crystal & space group & observed & theory & result \\
\hline
C14 FeBe$_{2}$ & - & band gap = 0 eV (a metal, no gap) & r²SCAN & theoretical band gap 0.0 eV \\
Rb2FeSnBr6 & Immm & - & HSE06 & theoretical least direct gap 2.72 eV; theoretical band gap with spin-orbit coupling 2.57 eV \\